Sc2FeGa4Sn2 (I4/mmm), +0.75% isotropic strain within the (001) plane by LDA -> energy relative to the unstrained cell 1.231 meV/atom, mean in-plane stress, positive in tension 1.369 GPa
YNiIn (P-62m), +3% isotropic strain within the (10-10) plane by SevenNet-l3i5 (machine-learned potential) -> energy relative to the unstrained cell 9.092 meV/atom, mean in-plane stress, positive in tension 2.324 GPa